Formula	Case	Functional	Remark	A_iso(¹⁷O) [MHz]	Principal ¹⁷O hyperfine coupling constant of smallest magnitude [MHz]	Principal value of A(¹⁷O) with the second-largest magnitude [MHz]	Largest-magnitude principal value of the ¹⁷O hyperfine tensor [MHz]
amorphous InGaZnO4	O atom (neighbours Ga at 1.83 Å (which has 4 O), Zn at 2.04 Å (4 O), Zn at 2.11 Å (4 O), In at 2.33 Å (6 O); 2.58 Å from the defect) at interstitial H (charge 0; as H on metal; nearest metals Zn at 1.7 Å, Zn at 2.7 Å, Zn at 2.8 Å, Ga at 2.9 Å and Zn at 3.0 Å)	HSE06 on r2SCAN geometries	a learned potential made the glass; this form is never the stable one in HSE06	-23.1	-12.8	-12.9	-43.6
amorphous In-Ga oxide (In:Ga = 1:2)	O atom (neighbours Ga at 1.82 Å (which has 4 O), Ga at 1.88 Å (4 O), In at 2.15 Å (4 O); 2.83 Å from the defect) at an O vacancy (charge +1; the missing O was bonded to 1 In and 3 Ga; nearest metals Ga at 2.1 Å, In at 2.1 Å, Ga at 2.2 Å, Ga at 2.4 Å and Ga at 3.2 Å)	HSE06 on r2SCAN geometries	not checked against measurements; a learned potential made the glass; it may ionize in a larger cell; this form is never the stable one in HSE06	-106	-96.0	-96.0	-126
amorphous In-Ga-Zn oxide (In:Ga:Zn = 1:3:2)	O atom (neighbours Ga at 1.80 Å (which has 3 O), Zn at 1.95 Å (5 O), Zn at 1.99 Å (4 O); 2.61 Å from the defect) at an O vacancy holding one H (charge 0; as H on metal; the missing O was bonded to 1 In and 3 Ga; nearest metals Ga at 1.7 Å, In at 2.2 Å, Ga at 2.3 Å, Ga at 2.4 Å and Ga at 3.0 Å)	HSE06 on r2SCAN geometries	not checked against measurements; a learned potential made the glass; this form is never the stable one in HSE06	-10.1	-1.6	-1.8	-26.9
glassy Ga2O3	O atom (neighbours Ga at 1.85 Å (which has 4 O), Ga at 1.86 Å (5 O), Ga at 2.11 Å (6 O); 2.23 Å from the defect) at an O vacancy (charge +1; the missing O was bonded to 4 Ga; nearest metals Ga at 1.7 Å, Ga at 2.1 Å, Ga at 2.2 Å, Ga at 2.3 Å and Ga at 3.3 Å)	LAK on r2SCAN geometries	not checked against measurements; a learned potential made the glass; this form is never the stable one in HSE06	-70.9	-59.1	-59.8	-93.8
amorphous Ga-Zn oxide (Ga:Zn = 1:1)	O atom (neighbours Ga at 1.89 Å (which has 4 O), Ga at 1.91 Å (4 O), Zn at 1.99 Å (3 O), Zn at 2.18 Å (4 O); 3.34 Å from the defect) at an O vacancy (charge +1; the missing O was bonded to 2 Ga and 1 Zn; nearest metals Zn at 1.9 Å, Ga at 2.1 Å, Ga at 2.3 Å, Ga at 3.2 Å and Zn at 3.2 Å)	r2SCAN	not checked against measurements; a learned potential made the glass; it may ionize in a larger cell; this form is never the stable one in HSE06	-91.0	-85.0	-85.0	-103